1. Y3Sc2InN6 in No. 12, Zr_Y center (site 1 of 2), 1 in 9: PBEsol computed maximum gap around the Fermi energy 0.580 eV, computed E_LUMO − E_HOMO 0.000 eV
2. Ta3CrC4 in No. 123, vanadium incorporated on the Cr sublattice, 1 in 4: SevenNet-l3i5 (machine-learned potential) ΔE_sub -1.47 eV